First-principles data

Cs₃Sn₃Bi [R3c] by r²SCAN+rVV10 → magnetic moment 0.0 μ_B/atom